1. Al1 Co2 Si2 (space group P-3m1): PBEsol heat of formation -0.62 eV per atom
2. CuBS2 (space group I-42d): rSCAN heat of formation -0.46 eV per atom
3. Hf2ZrTiC2Si2 (space group Pm), 1 + 1 superlattice: mBEEF (remark: doubtful: it includes the strain energy of another functional's geometry) heat of formation -0.80 eV per atom
4. Mn2 S1 Se2, atomically thin sheet, parallel bilayer, Se-on-S stacking: r2SCAN+rVV10 total magnetic moment per atom 1.60 μB/atom
5. Rh1 Sb1 Ta6 (space group Pm-3), 1:1 superlattice: r2SCAN electronic density of states near the Fermi level (within about 0.4 eV) 0.997 states/eV per atom
6. Ir1 Rh1 Ta1 Zn1 (space group I-4m2): PET-OMat-S (machine-learned potential) mean atomic volume 15.0 Å3/atom
7. As1 Hf2 P1 V4 (space group C2/m), 2:2 superlattice: PBEsol electronic density of states near the Fermi level (within about 0.4 eV) 0.614 states/eV per atom
8. Mg1 O3 Zr1 (space group R3c): SevenNet-l3i5 (machine-learned potential) mean atomic volume 11.9 Å3/atom
9. Ag1 As2 Ga3 Se2 (space group P-4m2): HSE06 heat of formation -0.51 eV per atom
10. Li4 Ni1 (space group I4/mmm): BEEF-vdW (remark: doubtful: it includes the strain energy of another functional's geometry) heat of formation 0.03 eV per atom
11. Ge1 Nb1 Ni1 (space group Pnma): PBEsol mean atomic volume 13.9 Å3/atom
12. S2 Sb2 Te1, atomically thin sheet: HSE12s ionization potential 6.24 eV
13. Cu1 Sn1 U1 (space group P6<sub>3</sub>/mmc): MACE-MPA-0 (machine-learned potential) mean atomic volume 20.1 Å3/atom
14. Ag1 Au1 In4 (space group P-3m1), 2:2 superlattice: PET-OMAD-S (machine-learned potential) heat of formation -0.03 eV per atom
15. Co1 Fe1 P2 Sr1 (space group I-4m2): MACE-MPA-0 (machine-learned potential) incompressibility 92 GPa
16. As1 Gd2 O8 V1 (space group I-4m2), 1:1 superlattice: PBEsol+U average electron effective mass 1.94 m_0
17. AcHClI (space group R3m): PET-MAD-S 1.6+D3(BJ) (machine-learned potential) C<sub>11</sub> 75.02 GPa, C<sub>12</sub> 22.33 GPa, C<sub>13</sub> 14.40 GPa, C<sub>33</sub> 45.47 GPa, C<sub>44</sub> 14.72 GPa
18. BaNiSn (space group C2/m): r2SCAN lattice parameter b 4.430 Å, ρ 6.240 g cm⁻³, mean nearest-neighbour (NN) spacing 2.681 Å, β angle of the conventional unit cell 99.37 deg
19. Al1 C2 Mg1 Y6 (space group P4/mmm), 1:1 superlattice: N12 (remark: doubtful: it includes the strain energy of another functional's geometry) heat of formation -0.27 eV per atom
20. Co1 Ir1 Mo2 (space group I4/mmm): r2SCAN electronic density of states near the Fermi level (within about 0.4 eV) 0.601 states/eV per atom
21. O2 Si1 Sn1 Sr6 (space group P4/mmm), 1:1 superlattice: MACE-MPA-0 (machine-learned potential) incompressibility 46 GPa
22. Cl1 I1 O4 Pb1 Sb2 Sn1 (space group Cm), 2:2 superlattice: r2SCAN mean atomic volume 20.9 Å3/atom
23. ordered Ba<sub>0.5</sub>Sr<sub>0.5</sub>Ni<sub>3</sub> (space group R-3m), 2:2 superlattice: PBEsol (remark: doubtful) spin polarization P close to the Fermi level -2.69 %
24. As1 P1 Sb1 Y3 (space group P4/mmm), 1:1 superlattice: TPSS (remark: doubtful: it includes the strain energy of another functional's geometry) heat of formation -1.49 eV per atom